Calculated properties

compound, symmetry, functional, volume-normalised absorption cross-section of a small spherical particle in water over 400–700 nm [μm²/μm³], volume-normalised absorption cross-section of a small spherical particle in water over 700–1350 nm [μm²/μm³]
cubic TiIr2Zn, No. 225, r2SCAN, 8.2, 2.3
monoclinic PdPtBi4, No. 14, r2SCAN+rVV10, 12, 3.1